First-principles data

When the reaction (CH3)2NNH2* → N(CH3)2* + NH2* on Ir(111) precovered with 2.5 Me-amd per nm² (1.61 nm² cell, Me-amd: N,N'-dimethylacetamidinate) is calculated with rev-vdW-DF2, the N–N distance at the transition state (breaking bond) is 1.80 angstrom, the absolute value of the transition-state imaginary frequency, frozen slab is 363 cm⁻¹, the Bader charge on the adsorbate in the transition state (net) is 0.05 e and the zero-point energy correction to the forward activation energy is -0.07 eV.